LaTa3O9 [Pnma] by DFT (r2SCAN) → electron effective mass along b 0.46 m₀, effective electron mass in the a direction 19 m₀, electron effective mass me* along the c direction 35 m₀
AgLuTe2 [P-421m, No. 113] by r2SCAN+rVV10 → calculated min. direct gap 1.09 eV, calculated band-gap energy (incl. SOC) 0.96 eV
NbP2O7 (niobium pyrophosphate) [Pca21, No. 29] by hybrid DFT (HSE06) → calculated min. direct gap 1.82 eV
Cu2C4N2H3SCl [P-1, No. 2] by r2SCAN+rVV10 → bulk modulus 23 GPa
C2Sc3Te2Y [P3m1, No. 156] by DFT (r2SCAN) → density of states at the Fermi level 0.18 per eV per atom
Y3CrPt12 [P4/mmm] by DFT (r2SCAN) → density of states at the Fermi level 0.84 per eV per atom
Zr4PdC2 [Cmcm] by DFT (r2SCAN) → Zr 4d partial density of states at the Fermi level per eV per Zr atom 0.64, Pd 4d partial density of states at the Fermi level per eV per Pd atom 0.21, C 2p partial density of states at the Fermi level per eV per C atom 0.11
Ba3Zn4Si2 [C2/m] by DFT (r2SCAN) → shortest Zn–Si distance 2.48 Å, shortest Ba–Si distance 3.48 Å, shortest Ba–Zn distance 3.49 Å
CuMgRhSc [F-43m, No. 216] by DFT (r2SCAN) → optical dielectric constant (real part, 633 nm) -5.7, optical dielectric constant (imaginary part, 633 nm) 8.2
Li4O6OsTi [C2, No. 5] by DFT (r2SCAN) → conduction-band effective mass at 6° from [101] 14 m₀, electron effective mass along b 15 m₀, conduction-band effective mass at 5° from [10−1] 28 m₀
LaSbO4 [P21/c] by DFT (r2SCAN) → second-order elastic constant C44 57.8 GPa, second-order elastic constant C55 35.7 GPa, second-order elastic constant C66 54.4 GPa, second-order elastic constant C15 27.2 GPa, second-order elastic constant C25 29.0 GPa, second-order elastic constant C35 44.4 GPa
In8Pd4Sr [I4/mmm, No. 139] by DFT (r2SCAN) → mean Bader basin volume V_Bader of Sr 19.2 Å3, mean Bader basin volume V_Bader of Pd 20.3 Å3, mean Bader basin volume V_Bader of In 21.3 Å3
Co2Hf3Zn [P4/mmm, No. 123] by DFT (r2SCAN) → density of states at the Fermi level 0.35 per eV per atom
Ag4CuF6 [P4/mnc, No. 128] by r2SCAN+U → number of electrons in occupied 4d states per Ag atom 9.9, occupied Ag 4d band center relative to the valence band maximum -0.96 eV, number of electrons in occupied 3d states per Cu atom 9.1, occupied Cu 3d band center relative to the valence band maximum -3.69 eV, number of electrons in occupied 2p states per F atom 5.7, occupied F 2p band center relative to the valence band maximum -3.55 eV
Al3Hf2N3Zr4 [C2/c, No. 15] by DFT (r2SCAN) → density of states at the Fermi level 0.35 per eV per atom
PtRh2V3 [Imma, No. 74] by DFT (r2SCAN) → volume magnetization μ0M 0.045 T, spin polarization at the Fermi level -6 %
Au2Mg4Pd3 [C2/m, No. 12] by DFT (r2SCAN) → shear modulus 35.0 GPa, modulus of elasticity in tension 94.5 GPa, lateral contraction ratio ν 0.35, mass per unit volume 9.16 g/cm^3, bulk modulus B 106 GPa, universal anisotropy index A^U 3.5
Bi3Co3MgNb2 [Cc, No. 9] by DFT (r2SCAN) → number of electrons in occupied 6p states per Bi atom 3.7, occupied Bi 6p band center relative to the valence band maximum -3.45 eV
MnNi2PtN [P4/mmm] by DFT (r2SCAN) → net spin moment 0.13 μB per atom
L10 PtZn [P4/mmm, No. 123] by DFT (r2SCAN) → Pt 5d partial density of states at the Fermi level per eV per Pt atom 0.25, Zn 3d partial density of states at the Fermi level per eV per Zn atom 0.009
Cd3In2S3Se3 [R3, No. 146] by r2SCAN+rVV10 → shortest In–S distance 2.49 Å, shortest Cd–S distance 2.54 Å, shortest Cd–Se distance 2.56 Å, shortest In–Se distance 2.58 Å
F8NiSb2 [C2/c, No. 15] by r2SCAN+U → principal EFG component Vzz at the Ni site -1.92 ×10²¹ V/m², electric field gradient asymmetry η at the nickel nucleus 0.11, Ni quadrupolar coupling constant CQ (absolute value) 7.52 MHz, max. NQR freq. (Ni) 3.77 MHz, principal EFG component Vzz at the Sb site -36.4 ×10²¹ V/m², electric field gradient asymmetry η at the antimony nucleus 0.06
Cl9KMn2Tl3 [P-3m1, No. 164] by r2SCAN+U+rVV10 → principal EFG component Vzz at the K site -2.20 ×10²¹ V/m², electric field gradient asymmetry η at the potassium nucleus 0.00, K quadrupolar coupling constant CQ (absolute value) 3.21 MHz, max. NQR freq. (K) 1.60 MHz, principal EFG component Vzz at the Mn site 1.22 ×10²¹ V/m², electric field gradient asymmetry η at the manganese nucleus 0.00
Nb3Ru4Cu [I4/mmm] by DFT (r2SCAN) → Nb 4d partial density of states at the Fermi level per eV per Nb atom 0.33, Ru 4d partial density of states at the Fermi level per eV per Ru atom 0.18, Cu 3d partial density of states at the Fermi level per eV per Cu atom 0.081
Bi6O8F [R-3] by DFT (r2SCAN) → plasma frequency 2.36 eV, root-mean-square Fermi velocity 3.85 ×10⁵ m/s, product of resistivity and mean free path 37.3 ×10⁻¹⁶ Ω m², minimum plasma energy ħω_p 2.31 eV, maximum plasma frequency 2.48 eV, resistivity scaling figure of merit ρλ for the best axis 36.6 ×10⁻¹⁶ Ω m²
AlIn2MnS6 [C2/c, No. 15] by r2SCAN shifted to the HSE06 gap → calculated optical absorption onset relative to Eg 0.15 eV, absorption threshold for vertical transitions at α = 10 μm⁻¹ 2.43 eV, α_dir(589 nm) 7.9 per μm, photovoltaic efficiency limit of a 0.5 μm film from direct optical transitions 28.7 %
InPt2Sb [P-6m2, No. 187] by DFT (r2SCAN) → resistivity × MFP, worst axis 23.4 ×10⁻¹⁶ Ω m²
Al4Au3Eu2Si2 [Cmmm, No. 65] by DFT (r2SCAN) → density of states at the Fermi level 0.50 per eV per atom
Rb2(PF6)F2 [C2/m] by DFT (r2SCAN) → ΔHf -2.70 eV atom⁻¹
Co3Ga16 [Ccce] by DFT (r2SCAN) → Co 3d partial density of states at the Fermi level per eV per Co atom 0.37, Ga 4s partial density of states at the Fermi level per eV per Ga atom 0.061, Ga 4p partial density of states at the Fermi level per eV per Ga atom 0.11
Co3GaHf2 [P63/mmc, No. 194] by DFT (r2SCAN) → average spin moment ms per Co site including the moments it induces 1.01 μ_B
F6GaMgNa [P-31c, No. 163] by DFT (r2SCAN) → DOS effective mass md* of the conduction band 0.60 m₀, NC (300 K) 1.2e+19 per cm³, energy difference between the first and second conduction bands 1.10 eV, mh 19 m₀, valence band DOS mass 28 m₀, Nv at room temperature 3.7e+21 per cm³